Calculated properties

compound, case, functional, remark, internuclear distance of the hafnium-nitrogen bond [angstrom], internuclear distance of the hafnium-oxygen bond [angstrom], Hf(adsorbate)-O(surface) bond distance [angstrom], height relative to the topmost heavy atom of the surface before adsorption [angstrom]
α-cristobalite SiO2(101) with 4.9 single silanols per nm², "Hf atom (in C6H19BHfN3O2; bonded to 3 N and O, and to O of the surface) of the adsorbed product of the step B-O-H* + Hf(NMe2)4 → B-O-Hf(NMe2)3* + HNMe2 (earlier: BCl3 binds at O-H and loses Cl as HCl, then H2O replaces the grafted group's Cl with OH, releasing HCl (twice)), coverage 0.61 per nm²", r2SCAN+rVV10, the product may have lower forms, 2.03, 2.06, 2.52, 1.9